DFT results

When W at the Σ11 (113) symmetric tilt boundary about [1-10] in fcc Rh (1.19 solutes per nm² of boundary) is calculated with DFT-PBEsol (remark: the same calculation in r2SCAN missed its lab check; the solute's site lies off the boundary plane), the segregation energy at the most stable site, relative to the most stable site in bulk Rh (negative = bound) is -0.01 eV.